When Rb substituting for Ba (6-fold site) in Ba2Ca2PBiO (I4mm) (1 in 10) is calculated with HSE06 (remark: doubtful), the substitution energy is 2.23 eV.
We ran r2SCAN on the (100) facet of Ga4InSb5 (I-4, no. 82) (4.9 Å thick) and found that its γ_surf is 0.82 J/m².
When neutral interstitial H (H_i) in CrN4Ti3 (Pmmm, no. 47) (calculated in a cell of 32 atoms) is calculated with r2SCAN (remark: doubtful), the total spin magnetic moment of the cell is 9.478 Bohr magnetons.
When neutral interstitial H (H_i) in MnPtRh6 (Pmmm, no. 47) (calculated in a cell of 32 atoms) is calculated with r²SCAN+rVV10, the density of electronic states g(E) within roughly 0.4 eV on either side of the Fermi level is 1.234 states/eV per atom, the DOS spin polarization near EF is -0.10 %, the total spin magnetic moment of the cell is 0.837 Bohr magnetons and the highest spin moment of any atom is 3.837 Bohr magnetons.
When the (100) facet of MgNa2Se4Sn (I-4, no. 82) (13.8 Å thick) is calculated with HISS, the calculated smallest direct gap is 2.959 eV.
We ran BEEF-vdW on a neutral N interstitial in V3N2 (R-3c) (40-atom cell) and found that its density of electronic states g(E) within roughly 0.4 eV on either side of the Fermi level is 0.731 states/eV per atom.
When Ga6La3Sc4Y2 (F222, no. 22) is calculated with PET-MAD-S 1.6 (machine-learned potential), the bulk modulus B is 59 GPa.
We ran PBEsol+DMFT on Mn incorporated on the Zn sublattice (Mn_Zn) in zinc metasilicate (Ibam, no. 72) (1 out of 8) and found that its long-time d-shell moment in the paramagnet (maximum over sites) is 4.839 Bohr magnetons and its largest unscreened (instantaneous) d-shell local moment is 4.855 Bohr magnetons.
We ran HSE06 on a neutral Mo-on-Ta antisite defect (Mo_Ta) (site 2 of 4) in MoTa7 (P2/m, no. 10) (Ta-rich environment, 32 atoms per supercell) (remark: doubtful: it includes the strain energy of another functional's geometry) and found that its ΔEf is 0.06 eV.
When Au2Ca2Cu (Immm, no. 71) is calculated with AM05 (remark: doubtful: it relaxed to a cell whose proportions differ from the given one's by over 8%), the bulk modulus B is 65 GPa.
When Zn incorporated on the Cu sublattice (Zn_Cu) (site 2 of 4) in Ag3Cu4 (I4mm, no. 107) (12.5% Zn-doped) is calculated with r2SCAN, the density of electronic states g(E) within roughly 0.4 eV on either side of the Fermi level is 0.283 states/eV per atom.
When the (11-20) facet of AgMnSe2 (R3m, no. 160) (5.5 Å thick) is calculated with LDA (remark: not the ground state), the magnetic moment per atom is 0.98 μB per atom.
When In incorporated on the vanadium sublattice (In_V) in C15 TaV2 (Fd-3m, no. 227) (1 out of 16) is calculated with OFR2, the density of electronic states g(E) within roughly 0.4 eV on either side of the Fermi level is 0.985 states/eV per atom.
When Zn incorporated on the Li sublattice (Zn_Li) (site 2 of 2) in CaF8HfLi2 (I-4, no. 82) (1 out of 4) is calculated with PBEsol, the total spin magnetic moment of the cell is 1 Bohr magnetons and the highest spin moment of any atom is 0.272 Bohr magnetons.
When Si incorporated on the P sublattice (Si_P) in GaIn3PSb3 (R3m, no. 160) (1 out of 4) is calculated with LDA, the density of electronic states g(E) within roughly 0.4 eV on either side of the Fermi level is 0.165 states/eV per atom.
When hP12-tungsten diboride is calculated with HISS, the density of electronic states g(E) within roughly 0.4 eV on either side of the Fermi level is 0.213 states/eV per atom.
We ran PET-MAD-S 1.6+D3(BJ) (machine-learned potential) on Li2MgNa2Te4Zn (Cm, no. 8) and found that its modulus of rigidity (Hill average) is 17.18 GPa, its VRH Young's modulus is 42.84 GPa, its highest Γ-point phonon frequency of the simulation cell is 381.8 cm⁻¹, its mixing energy relative to NaLiZnTe2 and NaLiMgTe2 in the P3m1 structure is 1.985 meV atom⁻¹, its Poisson's ratio from the Hill-averaged bulk and shear moduli is 0.247 and its longitudinal sound speed in the polycrystalline material is 3.489 km/s.
We ran HISS on the (101) facet of B2CoCr2 (P4/mbm, no. 127) (5.2 Å thick) (remark: doubtful) and found that its ionization potential (IP) is 4.17 eV.
When a neutral V vacancy in VSnS4 (P21/c) (24-atom cell, from the pure elements) is calculated with r2SCAN (remark: doubtful), the ΔEf is 3.71 eV.
We ran HSE06 on AgCu9 (Cmmm, no. 65) (remark: doubtful: it includes the strain energy of another functional's geometry) and found that its E_form is 0.04 eV/atom.
We ran PET-MAD-S 1.6 (machine-learned potential) on Hg substituting for Zn in Cs4CdZnPb2 (C2/m) (1 in 4) and found that its substitution energy is -0.34 eV.
We ran PBEsol on Ba2H2Br3Cl (Pm) and found that its static dielectric constant is 9.0.
We ran r2SCAN on BiSc5Te4 (Immm, no. 71) and found that its unit-cell edge length a is 4.176 Å, its lattice parameter b is 5.916 Å, its cell length c is 20.90 Å, its ρ is 6.073 g cm⁻³, its mean nearest-neighbor separation is 2.949 Å and its shortest interatomic distance is 2.941 Å.
We ran PBEsol on Rh incorporated on the Mg sublattice (Rh_Mg) in magnesium dicarbide (P42/mnm, no. 136) (1 out of 16) and found that its total spin magnetic moment of the cell is 0.996 Bohr magnetons and its highest spin moment of any atom is 0.705 Bohr magnetons.
We ran r2SCAN on Pd6ScZr (P4/mmm, no. 123) and found that its unit-cell edge length a is 3.987 Å and its cell length c is 7.990 Å.
When the (110) facet of Hf2NiTi (P4/mmm, no. 123) (8.8 Å thick) is calculated with PBEsol, the γ_surf is 1.86 J/m².
We ran PBEsol on a film, in (0001) orientation, of Ga2Mn2Sn (thickness t ≈ 15 Å (ordered-cell indices), Al substitution at the outermost Ga sites) and found that its magnetic moment per atom is 0.92 μB per atom.
When the (11-20) surface of SrAuAs (P-6m2) (8.9 Å film) is calculated with PET-OMat-S (machine-learned potential), the γ_surf is 0.68 J/m².
When the (001) surface of AuBiAs (P213) (13.1 Å film) is calculated with PBEsol, the γ_surf is 0.49 J/m².
We ran r2SCAN on Fe2GaNi (I4/mmm, no. 139) (remark: doubtful: it includes the strain energy of another functional's geometry) and found that its E_form is -0.14 eV/atom.
We ran WC on Pt2Te3 (R-3m, no. 166) and found that its density of electronic states g(E) within roughly 0.4 eV on either side of the Fermi level is 0.342 states/eV per atom.
We ran PET-OMat-S (machine-learned potential) on CoNb2Ru5Ta2 (Cm, no. 8) and found that its aggregate shear-wave velocity VS is 2.811 km/s and its ΘD (elastic) is 377.6 K.